Computed values

HSE06 on r²SCAN geometries gives an O atom (bonded to 2 In and 2 Ga; 3.97 Å from the defect) at interstitial H (charge +1; as a hydroxyl; nearest metals Ga at 2.3 Å, In at 2.8 Å, In at 2.9 Å, In at 3.2 Å and In at 3.3 Å) in underdense amorphous InGaZnO4 of density 5.53 g/cm³ (remark: such values missed their lab check; a learned potential made the glass) a nuclear quadrupole coupling constant C_Q of ¹⁷O of 3.99 MHz.
r²SCAN gives an O atom (bonded to 1 In and 3 Zn; 3.59 Å from the defect) at an O vacancy (charge +2; the missing O was bonded to 1 In, 1 Ga and 2 Zn; nearest metals Zn at 2.1 Å, Zn at 2.2 Å, In at 2.4 Å, Ga at 2.5 Å and In at 3.0 Å) in a-InGaZnO (In:Ga:Zn = 2:1:3) (remark: such values missed their lab check; a learned potential made the glass) a nuclear quadrupole coupling constant C_Q of ¹⁷O of -1.54 MHz and an asymmetry η_Q of the quadrupole coupling tensor of 0.46.
r²SCAN gives an O atom (bonded to 2 Ga and 2 Zn; 3.46 Å from the defect) at an O vacancy holding one H (charge -1; as H on metal; the missing O was bonded to 1 In, 2 Ga and 1 Zn; nearest metals Zn at 1.5 Å, Ga at 1.8 Å, Ga at 2.1 Å, Zn at 2.6 Å and In at 3.6 Å) in a-InGaZnO (In:Ga:Zn = 2:3:1) (remark: such values missed their lab check; a learned potential made the glass; metals trap two of the electrons, and in HSE06 such forms are almost never as stable as charge +1) a nuclear quadrupole coupling constant C_Q of ¹⁷O of -3.23 MHz and an asymmetry η_Q of the quadrupole coupling tensor of 0.41.
HSE06 on r²SCAN geometries predicts that an O atom (bonded to 2 Ga and 1 Zn; 3.92 Å from the defect) at an O vacancy holding one H (charge +1; as H on metal; the missing O was bonded to 1 In and 2 Ga; nearest metals Ga at 1.8 Å, In at 1.9 Å, Ga at 2.2 Å, Ga at 3.6 Å and Ga at 3.7 Å) in amorphous In-Ga-Zn oxide (In:Ga:Zn = 1:2:1) (remark: such values missed their lab check; a learned potential made the glass; includes a lasting rearrangement of the glass) has a nuclear quadrupole coupling constant C_Q of ¹⁷O of 4.19 MHz.
LAK on r²SCAN geometries predicts that an O atom (bonded to 3 In; 2.44 Å from the defect) at an O vacancy (charge 0; the missing O was bonded to 3 In; nearest metals In at 1.7 Å, In at 2.0 Å, In at 2.6 Å, Zn at 3.3 Å and In at 3.6 Å) in a-InGaZnO (In:Ga:Zn = 3:1:1) (remark: such values missed their lab check; a learned potential made the glass) has a nuclear quadrupole coupling constant C_Q of ¹⁷O of 4.67 MHz.
HSE06 on r²SCAN geometries gives an O atom (bonded to 2 In and 1 Ga at 1.83 to 2.14 Å) in amorphous In-Ga oxide (In:Ga = 1:1) (defect-free, quenched sample 1) (remark: such values missed their lab check; a learned potential made the glass) a nuclear quadrupole coupling constant C_Q of ¹⁷O of 5.23 MHz.
HSE06 on r²SCAN geometries predicts that an O atom (bonded to 1 In, 1 Ga and 1 Zn at 1.82 to 2.15 Å) in amorphous In-Ga-Zn oxide (In:Ga:Zn = 4:2:3) (defect-free, quenched sample 6) (remark: such values missed their lab check; a learned potential made the glass) has a nuclear quadrupole coupling constant C_Q of ¹⁷O of 5.46 MHz.
HSE06 on r²SCAN geometries gives an O atom (bonded to 2 In and 3 Zn; 3.86 Å from the defect) at interstitial H (charge +1; as a hydroxyl; nearest metals Zn at 2.5 Å, In at 2.6 Å, Zn at 2.6 Å, Zn at 2.6 Å and Zn at 2.6 Å) in amorphous oxide of In and Zn in the atomic ratio 1:3 (remark: such values missed their lab check; a learned potential made the glass) a nuclear quadrupole coupling constant C_Q of ¹⁷O of -1.72 MHz.
LAK on r²SCAN geometries predicts that an O atom (bonded to 2 Ga and 1 Zn; 2.99 Å from the defect) at interstitial H (charge +1; as a hydroxyl; nearest metals Zn at 2.3 Å, Ga at 2.4 Å, Ga at 2.7 Å, Zn at 2.9 Å and Zn at 3.1 Å) in a-InGaZnO (In:Ga:Zn = 1:1:2) (remark: such values missed their lab check; a learned potential made the glass; includes a lasting rearrangement of the glass) has a nuclear quadrupole coupling constant C_Q of ¹⁷O of 4.36 MHz.
HSE06 on r²SCAN geometries predicts that an O atom (bonded to 4 In; 3.80 Å from the defect) (the higher in coupling of 2 such) at interstitial H (charge -1; as a hydroxyl; nearest metals In at 2.9 Å, In at 2.9 Å, In at 2.9 Å, In at 3.0 Å and In at 3.0 Å) in In2O3 in the amorphous state (remark: such values missed their lab check; a learned potential made the glass; it may ionize in a larger cell; metals trap two of the electrons, and in HSE06 such forms are almost never as stable as charge +1; includes a lasting rearrangement of the glass) has a nuclear quadrupole coupling constant C_Q of ¹⁷O of 1.27 MHz.
r²SCAN predicts that an O atom (bonded to 4 Zn; 3.04 Å from the defect) at interstitial H (charge -1; as a hydroxyl; nearest metals In at 2.3 Å, Zn at 2.4 Å, Zn at 2.5 Å, Zn at 2.5 Å and Zn at 2.6 Å) in amorphous oxide of In and Zn in the atomic ratio 1:5 (remark: such values missed their lab check; a learned potential made the glass; metals trap two of the electrons, and in HSE06 such forms are almost never as stable as charge +1) has a nuclear quadrupole coupling constant C_Q of ¹⁷O of -2.66 MHz and an asymmetry η_Q of the quadrupole coupling tensor of 0.76.
LAK on r²SCAN geometries predicts that an O atom (bonded to 3 Ga; 3.71 Å from the defect) at interstitial H (charge +1; as a hydroxyl; nearest metals Ga at 2.4 Å, Ga at 2.5 Å, Ga at 2.6 Å, Ga at 2.6 Å and Ga at 2.7 Å) in Ga2O3 in the amorphous state (remark: such values missed their lab check; a learned potential made the glass) has a nuclear quadrupole coupling constant C_Q of ¹⁷O of 5.40 MHz.
HSE06 on r²SCAN geometries predicts that an O atom (bonded to 1 In and 3 Zn; 3.39 Å from the defect) at interstitial H (charge +1; as a hydroxyl; nearest metals Ga at 2.5 Å, Zn at 2.6 Å, In at 2.7 Å, Zn at 2.8 Å and In at 3.0 Å) in a-InGaZnO (In:Ga:Zn = 2:1:1) (remark: such values missed their lab check; a learned potential made the glass; includes a lasting rearrangement of the glass) has a nuclear quadrupole coupling constant C_Q of ¹⁷O of 0.96 MHz.
HSE06 on r²SCAN geometries predicts that an O atom (bonded to 3 In; 2.95 Å from the defect) at an O vacancy (charge +2; the missing O was bonded to 3 In; nearest metals In at 2.3 Å, In at 2.4 Å, In at 2.5 Å, In at 2.8 Å and Ga at 3.7 Å) in amorphous oxide of In and Ga in the atomic ratio 3:1 (remark: such values missed their lab check; a learned potential made the glass) has a nuclear quadrupole coupling constant C_Q of ¹⁷O of 3.79 MHz.
LAK on r²SCAN geometries gives an O atom (bonded to 2 Ga and 2 Zn; 3.09 Å from the defect) at an O vacancy holding one H (charge +1; as H on metal; the missing O was bonded to 2 Ga and 1 Zn; nearest metals Ga at 1.8 Å, Zn at 1.9 Å, Zn at 2.5 Å, Ga at 3.2 Å and Zn at 3.6 Å) in amorphous oxide of Ga and Zn in the atomic ratio 1:2 (remark: such values missed their lab check; a learned potential made the glass; includes a lasting rearrangement of the glass) a nuclear quadrupole coupling constant C_Q of ¹⁷O of 1.39 MHz.
LAK on r²SCAN geometries predicts that an O atom (bonded to 2 In and 1 Zn; 3.64 Å from the defect) at an O vacancy holding two H (charge 0; as two H on metals; the missing O was bonded to 3 In and 1 Ga; nearest metals Ga at 1.9 Å, In at 2.3 Å, In at 2.6 Å, In at 2.6 Å and Ga at 3.3 Å) in a-InGaZnO (In:Ga:Zn = 2:1:2) (remark: such values missed their lab check; a learned potential made the glass) has a nuclear quadrupole coupling constant C_Q of ¹⁷O of 4.93 MHz.
LAK on r²SCAN geometries predicts that an O atom (bonded to 2 In and 1 Ga; 3.32 Å from the defect) at an O vacancy (charge +2; the missing O was bonded to 3 In and 1 Ga; nearest metals In at 2.1 Å, In at 2.5 Å, In at 2.5 Å, Ga at 2.8 Å and Ga at 3.7 Å) in a-InGaZnO (In:Ga:Zn = 3:2:1) (remark: such values missed their lab check; a learned potential made the glass) has a nuclear quadrupole coupling constant C_Q of ¹⁷O of 4.99 MHz.
HSE06 on r²SCAN geometries predicts that an O atom (bonded to 2 Ga and 1 Zn at 1.84 to 1.92 Å) (the higher in coupling of 2 such) in a-InGaZnO (In:Ga:Zn = 1:3:2) (defect-free, quenched sample 5) (remark: such values missed their lab check; a learned potential made the glass) has a nuclear quadrupole coupling constant C_Q of ¹⁷O of 4.98 MHz.